Calculated properties

r2SCAN+rVV10 run on wurtzite GaN with In on 8.33% of the cation sites, (0001) film at 0% biaxial strain, one quasi-random Ga44In4N48 cell (remark: this method missed its lab check) finished: ε∞ perpendicular to c = 5.55, electronic dielectric constant along [0001] = 5.72
r2SCAN run on wurtzite Al0.75Sc0.25N with Ga on 16.7% of the cation sites, (0001) film at -2% biaxial strain, one quasi-random Al28Sc12Ga8N48 cell (remark: the same calculation in r2SCAN+rVV10 missed its lab check) finished: ε∞ perpendicular to c = 4.93, electronic dielectric constant along [0001] = 5.14
r2SCAN+rVV10 run on wurtzite AlN with 8.33% Y on the cation sublattice, (0001) film, -1% epitaxial strain, one Al₄₄Y₄N₄₈ SQS supercell (remark: this method missed its lab check) finished: ε∞ perpendicular to c = 4.44, electronic dielectric constant along [0001] = 4.63
LDA run on wurtzite AlN with Ca on 16.7% of the cation sites and Hf on 16.7% of the cation sites, (0001) film at -2% biaxial strain, one quasi-random Al32Ca8Hf8N48 cell (remark: the same calculation in r2SCAN+rVV10 missed its lab check) finished: ε∞ perpendicular to c = 5.38, electronic dielectric constant along [0001] = 5.57
r2SCAN run on wurtzite ZnO with 8.33% Be on the cation sublattice, relaxed lattice parameters and positions (zero stress), one Zn₄₄Be₄O₄₈ SQS, no configurational averaging (remark: the same calculation in r2SCAN+rVV10 missed its lab check) finished: ε∞ perpendicular to c = 4.14, electronic dielectric constant along [0001] = 4.21
LDA run on wurtzite GaN in which Be replaces 2.08% of the cations and O replaces 2.08% of the anions, relaxed lattice parameters and positions (zero stress), one Ga₄₇BeN₄₇O SQS, no configurational averaging (remark: the same calculation in r2SCAN+rVV10 missed its lab check) finished: ε∞ perpendicular to c = 5.60, electronic dielectric constant along [0001] = 5.76
r2SCAN+rVV10 run on wurtzite GaN with 4.17% Zn and 2.08% Nb on the cation sublattice, relaxed lattice parameters and positions (zero stress), one Ga₄₅Zn₂NbN₄₈ SQS, no configurational averaging (remark: this method missed its lab check) finished: ε∞ perpendicular to c = 5.54, electronic dielectric constant along [0001] = 5.74
r2SCAN run on wurtzite AlN with 25% Sr and 25% Ti on the cation sublattice, relaxed lattice parameters and positions (zero stress), one Al₂₄Sr₁₂Ti₁₂N₄₈ SQS, no configurational averaging (remark: the same calculation in r2SCAN+rVV10 missed its lab check) finished: ε∞ perpendicular to c = 5.68, electronic dielectric constant along [0001] = 5.71
HSE06 run on wurtzite AlN with Sr on 8.33% of the cation sites and Si on 8.33% of the cation sites, stress-free, one quasi-random Al40Sr4Si4N48 cell (remark: the same calculation in r2SCAN+rVV10 missed its lab check) finished: ε∞ perpendicular to c = 4.34, electronic dielectric constant along [0001] = 4.49
HSE06 run on wurtzite Al0.67Sc0.33N with Mg on 8.33% of the cation sites and Hf on 8.33% of the cation sites, stress-free, one quasi-random Al24Sc16Hf4Mg4N48 cell (remark: the same calculation in r2SCAN+rVV10 missed its lab check) finished: ε∞ perpendicular to c = 4.93, electronic dielectric constant along [0001] = 5.24
r2SCAN+rVV10 run on wurtzite GaN with 25% Zn and 12.5% Nb on the cation sublattice, relaxed lattice parameters and positions (zero stress), one Ga₃₀Zn₁₂Nb₆N₄₈ SQS, no configurational averaging (remark: this method missed its lab check) finished: ε∞ perpendicular to c = 6.28, electronic dielectric constant along [0001] = 6.66
PBEsol run on wurtzite AlN with 8.33% Zn and 8.33% Zr on the cation sublattice, (0001) film, +2% epitaxial strain, one Al₄₀Zn₄Zr₄N₄₈ SQS supercell (remark: the same calculation in r2SCAN+rVV10 missed its lab check) finished: ε∞ perpendicular to c = 5.17, electronic dielectric constant along [0001] = 5.49